Calculated properties

| formula | case | method | remark | result |
|---|---|---|---|---|
| bare tetragonal SrTiO3(001), TiO2-ended | ordered monolayer of the thiol C6H6S (R-SH → RS* + H*, R = phenyl, H* on a surface anion) | optB88-vdW on rev-vdW-DF2 geometries | not checked against measurements; a small difference, which magnifies errors | ΔE per added molecule (2.20 → 3.30 molecules/nm², ΔE < 0 favorable) -1.2 eV |
| clean α-Al2O3(1-102) surface | ordered monolayer of the thiol C8H18S (R-SH → RS* + H*, R = octyl, H* on a surface anion) | optB88-vdW on rev-vdW-DF2 geometries | not checked against measurements; a small difference, which magnifies errors | ΔE per added molecule (2.74 → 4.11 molecules/nm², ΔE < 0 favorable) -2.7 eV |
| adsorbate-free rutile-type TiO2(110) | ordered monolayer of the sulfonic acid C4H10O3S (R-SO3H → RSO3* + H*, R = butyl, H* on a surface anion) | BEEF-vdW on rev-vdW-DF2 geometries | not checked against measurements; sensitive to the slab's thickness; a small difference, which magnifies errors; at one density or more, not every molecule is bonded to the surface; at one density or more, protons moved, so the layer isn't quite the equation's product | ΔE per added molecule (3.49 → 5.23 molecules/nm², ΔE < 0 favorable) -0.4 eV |
| adsorbate-free rutile-type SnO2(110) | ordered monolayer of the phosphonic acid C12H11O3P (R-PO(OH)2 → RPO3H* + H*, R = biphenyl-4-yl, H* on a surface anion) | r²SCAN+rVV10 on rev-vdW-DF2 geometries | not checked against measurements; sensitive to the slab's thickness; a small difference, which magnifies errors; at one density or more, a proton has passed between the heads, so the equation gives their average form; at one density or more, protons moved, so the layer isn't quite the equation's product | ΔE per added molecule (2.33 → 3.11 molecules/nm², ΔE < 0 favorable) -2.8 eV |
| bare Ni(111) | ordered monolayer of the amine C10H6F17N (R-NH2 → RNH2*, R = 1H,1H,2H,2H-perfluorodecyl) | optB88-vdW on rev-vdW-DF2 geometries | not checked against measurements; a small difference, which magnifies errors | ΔE per added molecule (2.40 → 2.75 molecules/nm², ΔE < 0 favorable) -1.5 eV; ΔE per added molecule (2.75 → 3.21 molecules/nm², ΔE < 0 favorable) -2.4 eV |